Simulation summary

clean monoclinic HfO2(001) slab, Cl atom (bonded to Cl, and to O and Hf of the surface) of intact adsorbed Cl2, coverage = 0.95/nm2
functional: r2SCAN ΔSCF on r2SCAN+rVV10 geometries
remark: not checked against measurements; the surface is metastable, as it has a lower form; partly dissociated, with a bond stretched by over 18%; at best metastable, as a reacted form is lower; a bond of the surface opens
initial-state part of the Cl 2p3/2 shift (relative to Cl bonded to Cl in gaseous Cl2): 1.15 eV